Computed values

Q: What does DFT (r2SCAN) give for AlB2-type titanium diboride?
A: The a-axis length is 3.027 Å and the unit cell dimension c is 3.228 Å.
In experiments on TiB2 (P6/mmm), a = 3.02, c = 3.21 Å (C32).

Q: What does DFT (PBEsol) give for HfFeGe (I4/mmm)?
A: The a-axis length is 3.744 Å, the unit cell dimension c is 13.12 Å, the crystallographic density D_x is 11.09 g/cm³, the nearest-neighbor distance averaged over all atoms is 2.545 Å and the minimum distance between any two atoms is 2.465 Å.

Q: What does r2SCAN+D3(BJ) give for lithium at the mercury position in HgAt2 (P4_2/nmc) (substituted fraction x = 1/8)?
A: The a-axis length is 4.476 Å, the unit cell dimension c is 12.79 Å, the doped-site bond distance d_avg, averaged over the 4 nearest neighbours is 2.825 Å and the atomic volume change ΔΩ/Ω_0 is -2.380 %.

Q: What does DFT (r2SCAN) give for zinc at the silver position in Ag2GeSTe2 (Cm) (substituted fraction x = 1/12)?
A: The a-axis length is 7.301 Å, the b-axis lattice constant is 13.14 Å, the unit cell dimension c is 6.922 Å, the doped-site bond distance d_avg, averaged over the 4 nearest neighbours is 2.586 Å and the atomic volume change ΔΩ/Ω_0 is -1.241 %.

Task: estimate the DFT (r2SCAN) result for Ba4PtPd2 (I-42d).
Answer: a-axis length 9.761 Å and unit cell dimension c 9.758 Å

Q: What does DFT (r2SCAN) give for Zn substituting for Al (site 2 of 2) in Ga3Al4N7 (R-3m) (25% Zn)?
A: The a-axis length is 2.931 Å, the unit cell dimension c is 50.73 Å, the doped-site bond distance d_avg, averaged over the 6 nearest neighbours is 2.167 Å and the atomic volume change ΔΩ/Ω_0 is 2.936 %.

Task: estimate the hybrid DFT (HSE06) result for Sr5N2S2 (C2/m).
Answer: a-axis length 13.95 Å, b-axis lattice constant 4.900 Å, unit cell dimension c 8.067 Å, crystallographic density D_x 3.902 g/cm³, nearest-neighbor distance averaged over all atoms 2.645 Å and angle β between the conventional lattice vectors a and c 125.1 degrees

Q: What does DFT (r2SCAN) give for niobium at the molybdenum position (site 2 of 2) in Y3MoO6 (R-3) (substituted fraction x = 1/4)?
A: The a-axis length is 9.508 Å, the unit cell dimension c is 10.86 Å, the doped-site bond distance d_avg, averaged over the 6 nearest neighbours is 2.180 Å and the atomic volume change ΔΩ/Ω_0 is 0.240 %.